amorphous InGaZnO4 (cooled at 3 K/ps), Ga atom (bonded to 4 O; 3.44 Å from the defect) at an O vacancy (charge 0; the missing O was bonded to 2 In and 1 Ga; nearest metals Ga at 1.5 Å, In at 1.8 Å, In at 2.4 Å, Zn at 3.2 Å and Zn at 3.2 Å)
functional: LAK on r2SCAN geometries
remark: such values missed their lab check; a learned potential made the glass; the sign means little, as η is near 1
quadrupole coupling C_Q of ⁷¹Ga: 15.3 MHz